Pb₂ScBiO₆ in Fm-3m, constrained to the Ba₂ScBiO₆ lattice | DFT-HSE06 (remark: doubtful) | hole mass (harmonic mean over directions) 1.519 m_e
AlPS₂Se₂ in P1 | DFT-r2SCAN (remark: without LO-TO splitting) | highest zone-center phonon 521 cm-1
CrV₂WN₄ in P3m1, ordered, space group P3m1, 14% unlike pairs | MS0 | density of states within about 0.4 eV of the Fermi level 0.540 states/eV per atom
Fe3Sn2 in R-3m, +1.5% biaxial strain in the (0001) plane | PBEsol+DMFT | largest lasting moment of a d shell in the paramagnet 1.514 μB | largest instantaneous moment of a d shell 2.189 μB | mass enhancement of the quasiparticles 3.681
Co₇Cu in Fm-3m | WC | density of states within about 0.2 eV of the Fermi level 1.176 states/eV per atom | spin polarisation near the Fermi level -75.02 % | largest spin moment on one atom 1.674 μB
MoPt3Co2 in P-6m2 | EAM (force field) | lowest optical phonon at the zone centre (negative if imaginary) 36.74 cm⁻¹
Ru₂NiAl₂ in I4mm | DFT-r2SCAN | volume 12.8 Å³/atom
BaCu₂Se₂ in Pnma, under biaxial strain of +1.2% in the (001) plane | DFT-r2SCAN | hole mass (harmonic mean over directions) 0.441 m_e | energy relative to the unstrained cell 2.038 meV/atom | mean in-plane stress, positive in tension 1.202 GPa
CeSn in P6₃/mmc | WC | density of states within about 0.2 eV of the Fermi level 3.693 states/eV per atom | mean Fermi velocity 0.653 10⁵ m/s
post-perovskite MgGeO₃ in Cmcm, under biaxial strain of -1% in the (100) plane | DFT-PBEsol | onset of strong absorption (10 per μm) 4.494 eV | reflectance at 589 nm 12.05 % | refractive index at 589 nm 2.064 | extinction coefficient at 589 nm 0.000 | refractive index at 193 nm 2.337 | extinction coefficient at 193 nm 0.354 [measured: unstrained MgGeO3 (phase not stated): refractive index = 1.759 (at 589 nm, greatest principal value)]
PdCu2Si in P4/mmm | WC (remark: doubtful) | mean Fermi velocity 7.575 10⁵ m/s
BaSrSnO₄ in Cmc2₁ | DFT (LDA) (remark: doubtful: it includes the strain energy of another functional's geometry) | formation energy -2.71 eV/atom
Sc2SnN in P63/mmc | DFT-r2SCAN | volume 16.9 Å³/atom
GdCoPb₅ in P4/mmm, under biaxial strain of -1% in the (001) plane | HISS | density of states within about 0.2 eV of the Fermi level 0.422 states/eV per atom | spin polarisation near the Fermi level -3.48 % | largest spin moment on one atom 7.201 μB
MnGe₂ in I4/mmm | HISS | density of states within about 0.2 eV of the Fermi level 0.405 states/eV per atom | spin polarisation near the Fermi level -23.22 % | largest spin moment on one atom 4.328 μB
Pt₅NiGe₃ in Amm2 | PBEsol+DMFT | largest lasting moment of a d shell in the paramagnet 0.046 μB | largest instantaneous moment of a d shell 0.964 μB | mass enhancement of the quasiparticles 1.085